Calculated properties

| Compound | Symmetry | Case | Method | Remark | Isotropic hyperfine coupling constant of ⁶⁷Zn [MHz] | Axial component (A∥ − A_iso)/2 of the ⁶⁷Zn hyperfine tensor [MHz] |
|---|---|---|---|---|---|---|
| disilicon dinitride oxide | Cmc21, orthorhombic | Zn dopant on a Si site, charge -1, spin 1/2, about C1 symmetry, nucleus: Zn with 1 O at 1.85 Å and 3 N at 1.91 to 2.03 Å, part of the defect, 2.03 Å from the atom with the most spin | r2SCAN on HSE06 geometries | the isotropic part lacks core polarization | -17.3 | -5.14 |
| zinc oxide | - | defect pair of a Cu dopant on a Zn site and a F dopant on an O site, charge +1, spin 1/2, about Cs symmetry, nucleus: Zn with 4 O at 1.96 to 2.00 Å, 3.1 Å from the atom with the most spin, mean of 2 alike | r2SCAN on HSE06 geometries | the isotropic part lacks core polarization | -2.69 | -0.40 |
| IGZO | P2/m, monoclinic | defect pair of a Li dopant on a Zn site and a N dopant on an O site, Ga and Zn ordered in rows, charge +3, spin 1/2, on the O site with 2 Ga and 2 Zn at a mean 1.99 Å, about C1 symmetry, nucleus: Zn with 4 O at 1.93 to 2.16 Å, 3.01 Å from the atom with the most spin | DD-PBE0 on HSE06 geometries | the isotropic part lacks core polarization | -1.18 | 0.28 |
| silicon | - | defect pair of a substitutional Zn atom and Fe at an interstitial site, charge 0, spin 2, about Cs symmetry, nucleus: Zn with 4 Si at 2.29 to 2.48 Å and 1 Fe at 2.41 Å, part of the defect, 2.41 Å from the atom with the most spin | DD-PBE0 on HSE06 geometries | the isotropic part lacks core polarization | -2.48 | -0.98 |
| beta-Si3N4 | P63/m | Zn on Si's site, charge 0, spin 1, about Cs symmetry, nucleus: Zn with 4 N at 1.89 to 1.99 Å, part of the defect, 1.95 Å from the atom with the most spin | PBEsol on HSE06 geometries | the isotropic part lacks core polarization | -11.4 | -0.70 |